crystal & symmetry & case & method & remark & specific surface energy [J/m2] \\
\hline
Sb$_{3}$O$_{4}$F & P2/c, no. 13 & (101)-oriented surface & r2SCAN+rVV10 & - & 0.44 \\
BaSn$_{2}$O$_{5}$ & Pnma, no. 62 & (010)-oriented surface & r²SCAN & - & 0.86 \\
Y$_{6}$InSi$_{2}$ & Immm, no. 71 & (031)-oriented surface & r²SCAN & - & 1.21 \\
half-Heusler MgNiSb & F-43m & (110) surface, no spin & r2SCAN+rVV10 & - & 1.27 \\
Sc$_{3}$TaRu$_{4}$ & I4/mmm, no. 139 & (114)-oriented surface & r²SCAN & - & 2.36 \\
Dy5Se4 & R-3m & (10-17) surface & r2SCAN+rVV10 & perhaps lowered by a distortion & 0.75 \\
NdMn$_{2}$Si$_{2}$ & I4/mmm, no. 139 & (105)-oriented surface & r²SCAN & - & 1.47 \\
KBaBiWO$_{6}$ & F$\bar{4}$3m, no. 216 & (111)-oriented surface & r²SCAN & may be polar & 1.16 \\